Calculated properties

| Crystal | Symmetry | System | Functional | Result |
|---|---|---|---|---|
| UWN4 | P4/mmm, tetragonal | - | LDA+SOC | density of states within about 0.2 eV of the Fermi level 0.437 states/eV per atom |
| Sc2CoGaGe | C2/m, monoclinic | using the Sc2CoSiGe cell parameters | r2SCAN+rVV10 | density of states within about 0.2 eV of the Fermi level 0.617 states/eV per atom |
| 1T-NbSe2 | - | uniaxial [11-20] strain of +2.4%, laterally clamped | HSE06+D3(BJ) | density of states within about 0.2 eV of the Fermi level 0.454 states/eV per atom; mean Fermi velocity 5.961 10⁵ m/s; energy relative to the unstrained cell 5.587 meV/atom; uniaxial stress, positive in tension 3.621 GPa |
| Zr4Pd5In | P4/mmm, tetragonal | [110] axis strained uniaxially by +2% | HISS | density of states within about 0.2 eV of the Fermi level 0.607 states/eV per atom; energy relative to the unstrained cell 2.563 meV/atom; uniaxial stress, positive in tension 2.331 GPa |
| NbW2S2Se4 | P3m1, trigonal | - | DFT-PBEsol | density of states within about 0.2 eV of the Fermi level 0.363 states/eV per atom |
| Ni7Al | Fm-3m, cubic | - | optB86b-vdW | density of states within about 0.2 eV of the Fermi level 1.373 states/eV per atom; spin polarisation near the Fermi level -57.09 %; largest spin moment on one atom 0.379 μB |
| Cu4AgGa | Cmmm, orthorhombic | - | r2SCAN+rVV10 | density of states within about 0.2 eV of the Fermi level 0.283 states/eV per atom |
| Ta4V5 | P-3m1, trigonal | - | WC | density of states within about 0.2 eV of the Fermi level 1.623 states/eV per atom |